{"formula": "fluorine-terminated MgO(111) slab with 13.1 bridging F per nm², modified by substituting 2 F for each of 2.2 O atoms per nm²", "case": "lateral cell area of 0.92 nm²", "xc": "r2SCAN+rVV10", "remark": "a rebuilt layer, which a real surface needn't reach; from a provisional projection", "average F-Mg ICOHP for added F bonded to 4 Mg (at least one of them more than 0.6 Å above the F) [eV]": -1.03, "average ICOBI(F–Mg) (added F bound to 4 Mg, one or more of which sit over 0.6 Å above it)": 0.08}